Simulation summary

According to PBEsol on HSE06 geometries, an N dangling bond (backed by three Ga) (charge -1; 1.0 Å into the Al0.25Ga0.75N from the interface at the N face (000-1) of Al0.25Ga0.75N; nearest its centre are N at 0.0 Å, Ga at 1.8 Å and Ga at 1.8 Å) in a stack of Si3N4 on the polar planes of Al0.25Ga0.75N (remark: atoms' shifts narrowly missed their lab check; one small model of the interface) has an initial-state N 1s binding-energy shift caused by the defect (one atom 0.0 Å from the defect's centre) of -1.83 eV, an initial-state Ga 2p binding-energy shift caused by the defect (mean over 2 atoms 1.8 Å from the defect's centre) of -0.86 eV, an initial-state Ga 2p binding-energy shift caused by the defect (one atom 1.9 Å from the defect's centre) of -0.83 eV, an initial-state Ga 2p binding-energy shift caused by the defect (one atom 3.0 Å from the defect's centre) of -0.49 eV, an initial-state N 1s binding-energy shift caused by the defect (one atom 3.0 Å from the defect's centre) of -0.57 eV and an initial-state N 1s binding-energy shift caused by the defect (mean over 2 atoms 3.1 Å from the defect's centre, the lower in value of 2 sorts there) of -0.58 eV.